First-principles data

Within GGA-PBEsol, HfTi<sub>3</sub>O<sub>8</sub> [C2/m, monoclinic] (+2% biaxial strain in the (100) plane) is found to have a lattice constant a of 9.037 Å, a lattice constant b of 6.149 Å, a lattice constant c of 4.747 Å, a density of 5.667 g/cm³, a mean distance to the nearest neighbour of 1.976 Å and a shortest distance from Ti to its first shell of neighbours of 1.954 Å.
Within GFN1-xTB (tight binding), Li<sub>3</sub>Ti<sub>8</sub>O<sub>16</sub> [P-4m2, tetragonal] (+3% uniaxial strain along [001]) is found to have a calculated band gap of 0.0 eV.